Formula & Symmetry & Method & Remark & net magnetization [Bohr magnetons per atom] \\
\hline
As2 Ba1 K2 & I4/mmm & hybrid DFT (HSE06) & - & 0.00 \\
C3 Si2 U4 & P4/mmm & DFT (PBE) & - & 0.00 \\
Ga1 Pt3 & I4/mcm & DFT (PBE) & - & 0.00 \\
Ba2 Cl2 Pt1 & P-3m1 & DFT (PBE) & - & 0.00 \\
Li1 Nb1 O6 Sc2 & R3 & DFT (r2SCAN) & - & 0.00 \\
Sc2FeAlSi & Imm2 & DFT (r2SCAN) & - & 0.28 \\
BiTeCl & Amm2 & r²SCAN+D4 & - & 0.00 \\
Be16 Sc6 Si7 & Fm-3m & DFT (r2SCAN) & - & 0.00 \\
Bi2InSe4I & C2/m & HSEsol & - & 0.00 \\
B4 Ga3 Li3 O12 & I-43d & DFT (r2SCAN) & - & 0.00 \\
P1 Ti1 & P6$_{3}$/mmc & DFT (PBE) & - & 0.00 \\
Cs2 F6 Mn1 Na1 & I4/mmm & r²SCAN+U & the magnetic order is undecided & 0.40 \\
Ag1 La1 O2 & R-3m & DFT (r2SCAN) & - & 0.00 \\
Ga1 Pa1 Pd2 & Pnma & DFT (r2SCAN) & - & 0.00 \\
B2 C4 Lu1 & Pm & DFT (r2SCAN) & - & 0.00 \\
Ca1 O1 & P6$_{3}$/mmc & DFT (r2SCAN) & - & 0.00 \\
In1 Rh2 Zr1 & Fm-3m & DFT (PBE) & - & 0.00 \\
Ba3 Pb5 & Cmcm & DFT (PBE) & - & 0.00 \\
Gd4Pt3Sb2 & Amm2 & DFT (PBE) & - & 1.59 \\
As2 Cu3 Mn3 Si1 & P-62m & DFT (r2SCAN) & - & 0.00 \\
Ni1 Sc2 Si1 & Pmn2$_{1}$ & DFT (PBE) & - & 0.00 \\
C1 Lu1 Si2 V2 & P4/mmm & DFT (r2SCAN) & the magnetic order is undecided & 0.00 \\
As1 Mn1 O4 & C2/c & r²SCAN+U & - & 0.00 \\
Fe1 Hf1 N2 & R-3m & DFT (r2SCAN) & - & 0.00 \\